- Mn<sub>6</sub>SSe<sub>2</sub>Te<sub>3</sub> (Pm): DFT (r2SCAN) (remark: not the ground state) lowest optical phonon at the zone centre (negative if imaginary) 34.81 cm⁻¹
- Mg2CdHgTe4 (P3m1), +1% biaxial strain in the (0001) plane: SevenNet-l3i5+D3(BJ) (machine-learned potential) lowest optical phonon at the zone centre (negative if imaginary) 18.47 cm⁻¹
- CsClF<sub>6</sub> (R-3), +0.8% (0001) biaxial strain: DFT-PBEsol lowest optical phonon at the zone centre (negative if imaginary) 35.10 cm⁻¹, mean electronic relative permittivity 2.400, long-wavelength refractive index (mean over directions) 1.549, birefringence (extraordinary less ordinary index) 0.025
- Al<sub>2</sub>Ga<sub>5</sub>P<sub>3</sub>Sb<sub>4</sub> (R3m), -1.5% (0001) biaxial strain: PET-OMAD-S (machine-learned potential) lowest optical phonon at the zone centre (negative if imaginary) 27.49 cm⁻¹
- Zn<sub>5</sub>BeSe<sub>6</sub> (P3m1): PET-MAD-S 1.6 (machine-learned potential) lowest optical phonon at the zone centre (negative if imaginary) 34.93 cm⁻¹
- ZrCaO<sub>3</sub> (R3c): DFT-PBEsol lowest optical phonon at the zone centre (negative if imaginary) 176.4 cm⁻¹, mean electronic relative permittivity 4.526, long-wavelength refractive index (mean over directions) 2.127, birefringence (extraordinary less ordinary index) -0.044 [expt.: ZrCaO3 (orthorhombic perovskite, Pnma): refractive index = 2.05 (at 589 nm, least principal value)]
- Ca3S2Te (P-3m1): DFT-PBEsol lowest optical phonon at the zone centre (negative if imaginary) 95.98 cm⁻¹, mean lattice thermal conductivity at 300 K 5.706 W/(m K), lattice thermal conductivity across the c axis at 300 K 6.024 W/(m K), lattice thermal conductivity along the c axis at 300 K 5.070 W/(m K), mean lattice thermal conductivity at 300 K with a single isotope of each element 5.869 W/(m K), mean electronic relative permittivity 6.008
- In<sub>2</sub>TeS<sub>4</sub> (C2/m), biaxially strained by -2.25% in the (001) plane, cell otherwise fixed: HSE06+D3 lowest optical phonon at the zone centre (negative if imaginary) -87.81 cm⁻¹
- In (Cmcm): DFT-PBEsol lowest optical phonon at the zone centre (negative if imaginary) 21.58 cm⁻¹
- InNaP<sub>2</sub>Se<sub>3</sub>S<sub>3</sub> (P1), at the lattice parameters of NaAlP<sub>2</sub>Se<sub>3</sub>S<sub>3</sub>: PET-OMat-S+D3(BJ) (machine-learned potential) lowest optical phonon at the zone centre (negative if imaginary) 32.84 cm⁻¹
- GaTa (Cmcm): DFT (r2SCAN) lowest optical phonon at the zone centre (negative if imaginary) 79.88 cm⁻¹
- Mo<sub>2</sub>Si (I4/mcm), [100], [001] shear strain component = +5.4%: hybrid DFT (HSE06) lowest optical phonon at the zone centre (negative if imaginary) 130.2 cm⁻¹